DFT results

Formula, Space group, Case, Functional, Change of the net moment by a vacancy [μB]
beta-SnS, Cmcm, neutral vacancy on the S sublattice, HSE06+D3, 0.00